First-principles data

Q: What does MACE-MPA-0 (machine-learned potential) give for Sc_{Ag} (q = 0) in tetragonal ScPtAg intermetallic (P4/nmm) (24-atom cell, chemical potentials of the pure elements)?
A: The formation enthalpy is 0.3 eV.

Task: estimate the DFT-r2SCAN result for V_{Fe} (q = 0) (next to 8 Fe) in cubic Fe7Pt intermetallic (Im-3m) (supercell size: 32 atoms, chemical potential limit: Pt-rich).
Answer: formation enthalpy 1.7 eV

Q: What does optB88-vdW give for a neutral Sn vacancy in Rh6SnSb (Fm-3m) (32-atom cell, from the pure elements) (remark: doubtful: it includes the strain energy of another functional's geometry)?
A: The formation enthalpy is 2.5 eV.

Task: estimate the DFT-PBEsol result for V_{Rh} (q = 0) in cubic CaRh3O4 (calcium rhodium oxide) (Pm-3n) (32-atom cell, chemical potentials of the pure elements).
Answer: formation enthalpy 1.0 eV

Q: What does rVV10 give for a neutral Se vacancy (site 1 of 4) in SnPt3Se8 (P-3m1) (36-atom cell, from the pure elements)?
A: The formation enthalpy is 1.8 eV.

Task: estimate the PET-OMat-S (machine-learned potential) result for H_{i} (q = 0) in tetragonal B4H16LiY (P-42m) (44-atom cell, chemical potentials of the pure elements) (remark: doubtful: it includes the strain energy of another functional's geometry).
Answer: formation enthalpy 2.3 eV

Task: estimate the rVV10 result for V_{Ir} (q = 0) in monoclinic IrNiSe4 (iridium nickel selenide) (C2/m) (36-atom cell, chemical potentials of the pure elements) (remark: doubtful: the cell, or its vacuum, may be too small for this result).
Answer: formation enthalpy 1.5 eV

Task: estimate the DFT-PBEsol result for a neutral Mg-on-Ni antisite (16-fold site) in MgNi3 (P-4m2) (24-atom cell, Mg-rich).
Answer: formation enthalpy -1.3 eV

Q: What does optB88-vdW give for V_{Sr} (q = 0) (8-fold site) in triclinic ordered SrHf0.75Ti0.25O3 (P-1) (40-atom cell, chemical potentials of the pure elements) (remark: doubtful: it includes the strain energy of another functional's geometry)?
A: The formation enthalpy is 9.5 eV.

Task: estimate the DFT-HSE06 result for a neutral As interstitial in In7P3As4 (Imm2) (28-atom cell, from the pure elements) (remark: doubtful: it includes the strain energy of another functional's geometry).
Answer: formation enthalpy 3.0 eV

Q: What does DFT-PBEsol give for Li_{i} (q = 0) in orthorhombic AgSScSe2Sr (Cmcm) (36-atom cell, chemical potentials of the pure elements)?
A: The formation enthalpy is 0.0 eV.

Task: estimate the DFT (LDA) result for V_{In} (q = 0) (site 2 of 2) in rhombohedral In2Ga5Sb7 (indium gallium antimonide) (R3m) (42-atom cell, chemical potentials of the pure elements) (remark: doubtful: it includes the strain energy of another functional's geometry).
Answer: formation enthalpy 2.0 eV